PBEsol ΔSCF on r2SCAN+rVV10 geometries run on fluorinated m-HfO2(-111) at a coverage of 18.3 F atoms nm⁻², surface F atom (bonded to Hf; 0.5 Å below the adsorbate-free surface's top heavy atom) beside intact adsorbed XeF2, adsorbate coverage of 0.76 per nm² (remark: its lab check passed, but had no case like this; the surface is metastable, as it has a lower form; a bond of the surface opens) finished: core-level F 1s binding energy (from the vacuum level of the adsorbate-free surface, calibrated to one measured line) = 691.05 eV
HISS run on Cl on O's site in amorphous In-Ga-Zn oxide (In:Ga:Zn = 10:1:1), at an O site originally bonded to In at 2.01 Å, In at 2.12 Å, In at 2.14 Å (remark: a learned potential made the glass; not checked against measurements; one site in one model; includes a lasting rearrangement of the glass) finished: reaction energy of filling the O vacancy (negative if favourable) (from ½Cl2, charge 0 when empty and +1 when filled, Fermi level at the conduction band minimum) = -1.73 eV, reaction energy of filling the O vacancy (negative if favourable) (from ½Cl2, charge +2 when empty and +1 when filled, Fermi level at the conduction band minimum) = -2.77 eV